{"formula": "reaction HfCl4(g) + e⁻ → HfCl3⁺(g) + Cl(g) + 2e⁻", "xc": "ωB97M-V//ωB97X-D3(BJ)", "remark": "not checked against measurements", "thermochemical threshold energy at 0 K [eV]": 13.00}
{"formula": "beta-Ga2O3", "sg": "C2/m", "case": "Mo on Ga's site, on the 4i site with 4 O neighbours at a mean 1.85 Å", "xc": "r²SCAN with HSE06 band edges", "remark": "less sure for a partly filled d or f shell; an unsure finite-size correction; the host's gap may be too narrow", "transition level above valence band (+3/+2) [eV]": 1.77, "transition level below conduction band (+3/+2) [eV]": 2.43}
{"formula": "aluminum-doped R3m InGaZnO4 with a dopant concentration of 1.4×10²¹ cm⁻³ (11.1% of the indium sites)", "case": "periodically doped crystal with unmixed Ga and Zn layers, dopants neutral, r2SCAN cell kept as before doping", "xc": "r2SCAN", "remark": "not checked against measurements", "mean linear lattice strain if the cell were freed [%]": -0.501, "lattice strain along c if the cell were freed [%]": -0.143, "lattice strain perpendicular to c if the cell were freed [%]": -0.680, "linear lattice strain per dopant density [Å³]": -3.68, "computed change in the band gap from the dopants' lattice strain alone [eV]": 0.049}
{"formula": "bare W(110) slab", "case": "O atom (bonded to C and Hf, and to W of the surface; one of 3 alike) of intact adsorbed Hf(OMe)4, areal coverage of 0.88 per square nanometer", "xc": "r²SCAN ΔSCF on r²SCAN+rVV10 geometries", "remark": "its lab check passed, but had no case like this", "core-level O 1s binding energy (from the Fermi level, calibrated to one measured line) [eV]": 531.67}
{"formula": "bond cleavage in gaseous POCl⁻ yielding PO⁻ and a neutral Cl atom", "xc": "ωB97M-V//ωB97X-D3(BJ)", "remark": "not checked against measurements", "dissociation energy at 0 K [eV]": 4.06}
{"formula": "incorporated water (one molecule, as H2O or two hydroxyls) in amorphous In-Ga-Zn-O with [In]:[Ga]:[Zn] = 1:3:2", "case": "at a site beside a void where it rests at charge 0 as two hydroxyls, with O bonded to Zn at 2.09 Å, In at 2.27 Å, In at 2.31 Å, and O bonded to Ga at 2.00 Å, Ga at 2.05 Å, Fermi level at the conduction band minimum, against water vapour", "xc": "r2SCAN", "remark": "a learned potential made the glass; not checked against measurements, and a related check on crystals missed; without dispersion; one site in one model", "formation energy (charge 0) [eV]": -0.89}
{"formula": "1T-HfS2", "case": "interstitial hydrogen (H(i))", "xc": "HSE06", "transition level above valence band (+1/-1) [eV]": 1.62, "transition level below conduction band (+1/-1) [eV]": 0.22}
{"formula": "gas-phase reaction InMe2(Me-amd) → InMe(Me-amd) + Me", "case": "Me-amd: N,N'-dimethylacetamidinato", "xc": "a collision-limit estimate on PBE0-D3(BJ)", "remark": "not checked against measurements", "log10 of an upper bound on the high-pressure rate constant in s⁻¹ (200 °C)": -10.7, "log10 of an upper bound on the high-pressure rate constant in s⁻¹ (300 °C)": -5.6, "log10 of an upper bound on the high-pressure rate constant in s⁻¹ (400 °C)": -2.0}
{"formula": "graphite(0001)", "case": "one impact of a neutral 36 eV Ar atom, incident along the normal, on a line that passes 0.70 Å from C at the top and 0.72 Å from C at the top, slab at 0 K, depths below the host's highest atom, negative above it", "xc": "r²SCAN molecular dynamics", "remark": "one trajectory, not a mean", "distance from the projectile to its nearest atom (at 1 fs) [Å]": 3.39, "distance from the projectile to its nearest atom (at 5.9 fs) [Å]": 2.76, "distance from the projectile to its nearest atom (at 10.9 fs) [Å]": 2.16, "distance from the projectile to its nearest atom (at 16.4 fs) [Å]": 1.67, "distance from the projectile to its nearest atom (at 19 fs) [Å]": 1.57, "distance from the projectile to its nearest atom (at 25.4 fs) [Å]": 1.69}
{"formula": "C-doped 180° (010) domain wall (C on the Hf site) in the polar orthorhombic Pca2_1 phase of Hf0.5Zr0.5O2", "case": "for a defect in the 0 charge state at (0, 0, 0) of the nonpolar parent cell, one per 53 Å² of Pbca-like wall, tetragonal distortion inverted, polar layers in registry, cation layers alternating along c", "xc": "r²SCAN+rVV10", "shortest bond of C (at its best place at the wall) [Å]": 1.28, "Bader charge of C (at its best place at the wall) [e]": 2.37, "shortest bond of C (in its preferred domain) [Å]": 1.28, "Bader charge of C (in its preferred domain) [e]": 2.37}
{"formula": "gaseous MoF2", "case": "name: molybdenum difluoride", "xc": "PBE0-D3(BJ)//ωB97X-D3(BJ)", "remark": "not checked against measurements", "vertical ionization energy [eV]": 8.97, "adiabatic ionization energy [eV]": 8.78, "vertical electron affinity [eV]": 0.83}
{"formula": "niobium nickel phosphide (Nb5Ni4P4)", "sg": "I4/m", "case": "r2SCAN-relaxed structure", "xc": "HSE06 + Boltzmann transport with a constant relaxation time", "remark": "the same calculation in r2SCAN missed its lab check on Hall coefficients for a constant mean free path; a component's sign depends on the scattering that is assumed", "ordinary weak-field Hall coefficient at 295 K (negative if electron-like) (field along a) [×10⁻¹⁰ m³/C]": 1.95, "ordinary weak-field Hall coefficient at 295 K (negative if electron-like) (field along c) [×10⁻¹⁰ m³/C]": -1.72, "ordinary weak-field Hall coefficient at 295 K (negative if electron-like) (averaged over directions) [×10⁻¹⁰ m³/C]": 0.725}
{"formula": "SrCu2Si2", "sg": "I4/mmm", "case": "r2SCAN structure", "xc": "HSE06 + Boltzmann transport with a constant relaxation time", "remark": "the same calculation in r2SCAN missed its lab check on Hall coefficients for a constant mean free path", "ordinary weak-field Hall coefficient at 295 K (negative if electron-like) (field along a) [×10⁻¹⁰ m³/C]": 0.537, "ordinary weak-field Hall coefficient at 295 K (negative if electron-like) (field along c) [×10⁻¹⁰ m³/C]": -0.012, "ordinary weak-field Hall coefficient at 295 K (negative if electron-like) (averaged over directions) [×10⁻¹⁰ m³/C]": 0.354}
{"formula": "gaseous BCl2(dmp)", "case": "name: dichloro(3-dimethylaminopropyl)borane", "xc": "B2GP-PLYP-D3(BJ)//ωB97X-D3(BJ)", "remark": "not checked against measurements", "vertical ionization energy [eV]": 9.61, "adiabatic ionization energy [eV]": 8.72}
{"formula": "corundum (Al2O3)", "case": "complex of a substitutional silicon impurity at the aluminum site and an aluminum vacancy defect (SiAl–VAl), charge -1, spin 1/2, about C1 symmetry, nucleus: Al with 6 O at 1.91 to 1.93 Å, part of the defect, 3.75 Å from the atom with the most spin", "xc": "HSE06", "quadrupole coupling eQVzz/h of ²⁷Al [MHz]": 3.67, "field-gradient asymmetry η": 0.12, "net spin on the atom (in its Voronoi cell) [electrons]": 0.000}
{"formula": "(0001) surface of β-Si3N4 covered by 6.0 NH2 and 6.0 NH per nm²", "case": "reaction N-H* + Mo(NtBu)2(NMe2)2 → N-Mo(NtBu)2(NMe2)* + HNMe2 (first ligand exchange), 1.50 nm² surface cell", "xc": "HSE06-D3(BJ)//r²SCAN+rVV10", "remark": "not checked against measurements; includes a rearrangement after desorption", "desorption energy of the gaseous product [eV]": -0.31}
{"formula": "HCOOH* + O* -> HCOO* + OH* on Ru (10-15)", "xc": "r²SCAN+rVV10//rev-vdW-DF2", "remark": "the same calculation in rev-vdW-DF2 missed its lab check; the barrier may be too low, as DFT didn't follow the whole path", "activation barrier from the separately adsorbed reactants [eV]": 0.47}
{"formula": "β-Ga2O3 (C2/m) with Sn on 8.33% of the Ga sites (3.2×10²¹ cm⁻³)", "case": "periodic array of neutral dopants, site beside 6 O, at the undoped r2SCAN lattice, site symmetry m, no spin-orbit coupling", "xc": "TASK on r²SCAN geometries", "remark": "not checked against measurements", "band velocity relative to the undoped band's (corrected for the array's band folding, at the Fermi surface)": 0.96, "spectral weight kept by the unfolded band (at the Fermi surface) [%]": 84, "share of the band on Sn (at the Fermi surface) [%]": 17, "share of the band on the replaced atom before doping (at the Fermi surface) [%]": 4.1}
{"formula": "the reaction AlHCl* → AlH* + Cl* on Al/Ir-terminated IrAl(110)", "xc": "rev-vdW-DF2", "remark": "this method missed its lab check; a bond is so stretched that an adsorbate may be little more than its pieces", "activation barrier from the adsorbed reactant [eV]": 1.09}
{"formula": "free-standing HfO2 slab (parent phase: antipolar orthorhombic Pbca, orientation: (100), cation layers: 6)", "case": "indexed in a 10.0 × 5.2 × 5.0 Å basis, double-sided HF adsorption, 1 per side per 26 Å² cell", "xc": "HSE06 on r²SCAN+rVV10 geometries", "remark": "not checked against measurements; sensitive to the arrangement of H; the k-mesh can miss a band edge", "electron affinity (from the bulk band edge, mean of both faces) [eV]": 3.13}
{"formula": "the reaction CH3CH2CH* → CH3CH2C* + H* on Mo/N-terminated β-Mo2N(001)", "xc": "RPBE//rev-vdW-DF2", "remark": "not checked against measurements", "reaction energy (each species adsorbed separately) [eV]": -0.52}
{"formula": "isolated Li atom dissolved interstitially in an amorphous Si-rich SiN:H dielectric (H atomic fraction 13%)", "case": "+1 charge state, Fermi level at the middle of the gap, averaged over supercells using the most stable site in each", "xc": "PBEsol on r²SCAN geometries", "remark": "not checked against measurements; the glass is a bond-switching model", "solution energy (against bulk Li) [eV]": -1.05, "solution energy (against a free Li atom) [eV]": -2.73}
{"formula": "Si-O cleavage in Si(OH)3-OPO(OH)2 (cluster model of PSG, etchant: OH⁻, solvent: water)", "case": "explicit solvation by 3 further H2O, 1 mol dm⁻³ etchant, by an associative mechanism", "xc": "r²SCAN-D4/SMD//B3LYP-D4", "remark": "this method missed its lab check", "Gibbs energy of the reactant complex relative to the separated reactants (25 °C) [kJ/mol]": -99.2, "Gibbs energy of the first transition state relative to the separated reactants (Si-O forms and H transfer, 25 °C) [kJ/mol]": -54.9, "Gibbs energy of the intermediate relative to the separated reactants (adduct, 25 °C) [kJ/mol]": -57.1, "Gibbs energy of the second transition state relative to the separated reactants (Si-O breaks, 25 °C) [kJ/mol]": -52.7, "Gibbs energy of the product complex relative to the separated reactants (25 °C) [kJ/mol]": -92.5}
{"formula": "reaction Ni(tmeda)Cl* + Al(C2H5)3Cl* → Ni(tmeda)(C2H5)Cl* + Al(C2H5)2Cl* on Al/Ni-terminated NiAl(110)", "case": "tmeda: tetramethylethylenediamine", "xc": "RPBE//rev-vdW-DF2", "remark": "this method puts whole depositions too far uphill", "reaction energy (each species adsorbed separately) [eV]": 0.02}